reaction Ir(cod)(Cp)* + H* → Ir(cod)* + CpH* on Ir(211), cod: 1,5-cyclooctadiene by rev-vdW-DF2 (remark: this method missed its lab check; an adsorbate's ring lies on the surface, and has nearly left its metal; the saddle is only one stage's, and another may be higher; the barrier may be far too high, as the path may not begin at the reactant's lowest pose; DFT didn't follow the whole path) -> E_act vs. separately adsorbed reactants 2.89 eV